First-principles data

Within r²SCAN, Co6LaSi6 (No. 191) is found to have a (ρλ)_max (worst transport axis) of 57.7 ×10⁻¹⁶ Ω m².
Within r²SCAN+rVV10, Bi2In (No. 139) is found to have a (ρλ)_max (worst transport axis) of 36.1 ×10⁻¹⁶ Ω m².
Au4Ba3Ge4 (No. 71) was studied in r²SCAN, where its (ρλ)_max (worst transport axis) equals 35.3 ×10⁻¹⁶ Ω m².
Al5Zn7Sr (No. 44) was studied in r²SCAN, where its (ρλ)_max (worst transport axis) equals 19.0 ×10⁻¹⁶ Ω m².
Ga3PdCa2 (No. 69) was studied in r²SCAN, where its (ρλ)_max (worst transport axis) equals 18.0 ×10⁻¹⁶ Ω m².
Within r²SCAN, Au5PdMg4 (No. 123) is found to have a (ρλ)_max (worst transport axis) of 10.9 ×10⁻¹⁶ Ω m².
Within r²SCAN, YbRh3B2 (P6/mmm) is found to have a (ρλ)_max (worst transport axis) of 31.3 ×10⁻¹⁶ Ω m².
Within r²SCAN, AuPt2Ni (No. 99) is found to have a (ρλ)_max (worst transport axis) of 10.9 ×10⁻¹⁶ Ω m² and a spin polarization of the current of 34 %.
Within r²SCAN, Cu2Au2In (C2/m) is found to have a (ρλ)_max (worst transport axis) of 9.24 ×10⁻¹⁶ Ω m².
Within r²SCAN, VTi2SbN (No. 63) is found to have a (ρλ)_max (worst transport axis) of 43.1 ×10⁻¹⁶ Ω m².
Rh5Hf3 (No. 55) was studied in r²SCAN, where its (ρλ)_max (worst transport axis) equals 25.6 ×10⁻¹⁶ Ω m².
Cu9Mg2Sr (No. 194) was studied in r²SCAN, where its (ρλ)_max (worst transport axis) equals 20.6 ×10⁻¹⁶ Ω m².
Within r²SCAN, Pt3IrSi4 (No. 6) is found to have a (ρλ)_max (worst transport axis) of 30.3 ×10⁻¹⁶ Ω m².
Within r²SCAN, SnCu2Y2 (No. 65) is found to have a (ρλ)_max (worst transport axis) of 21.5 ×10⁻¹⁶ Ω m².
CdAu5Li2 (No. 139) was studied in r²SCAN, where its (ρλ)_max (worst transport axis) equals 10.5 ×10⁻¹⁶ Ω m².
Within r²SCAN+rVV10, AuSn2Sb (R3m) is found to have a (ρλ)_max (worst transport axis) of 14.6 ×10⁻¹⁶ Ω m².
AlNiCo3Ge3 (No. 146) was studied in r²SCAN, where its (ρλ)_max (worst transport axis) equals 155 ×10⁻¹⁶ Ω m².
MoTa4Hf (No. 12) was studied in r²SCAN, where its (ρλ)_max (worst transport axis) equals 9.43 ×10⁻¹⁶ Ω m².
Sn2ZnHo (No. 129) was studied in r²SCAN, where its (ρλ)_max (worst transport axis) equals 23.0 ×10⁻¹⁶ Ω m².
AgPt3B (No. 187) was studied in r²SCAN, where its (ρλ)_max (worst transport axis) equals 14.7 ×10⁻¹⁶ Ω m².
YFe6Si6 (P6/mmm) was studied in r²SCAN, where its (ρλ)_max (worst transport axis) equals 40.8 ×10⁻¹⁶ Ω m².
AgNi2Y6 (No. 71) was studied in r²SCAN, where its (ρλ)_max (worst transport axis) equals 44.1 ×10⁻¹⁶ Ω m².
Within r²SCAN, NiCo9V2 (No. 123) is found to have a (ρλ)_max (worst transport axis) of 11.5 ×10⁻¹⁶ Ω m² and a spin polarization of the current of -37 %.
AuNiLa2 (No. 11) was studied in r²SCAN, where its (ρλ)_max (worst transport axis) equals 16.9 ×10⁻¹⁶ Ω m².